Computed values

At the EAM (force field) level, CoAg3Al3 in R3m shows a B_0 of 110 GPa.
According to DFT-r2SCAN, Mo2NiCo in No. 123 (remark: doubtful) has a B_0 of 266 GPa.
According to SevenNet-0 (machine-learned potential), Mg2In3GaO8 in No. 166 has a B_0 of 135 GPa.
According to DFT-PBEsol, Cd3LaZr2 in No. 123 has a B_0 of 79 GPa.
According to PET-OMat-S (machine-learned potential), Ag2TlFeS4 in I-4 has a B_0 of 51 GPa.
At the DFT-PBEsol level, MgZr3C in No. 221 shows a B_0 of 127 GPa.
At the PET-MAD-S 1.6 (machine-learned potential) level, BaV5O8 in No. 83 shows a B_0 of 192 GPa.
According to DFT-PBEsol, TaAg6Sb in P4/mmm has a B_0 of 117 GPa.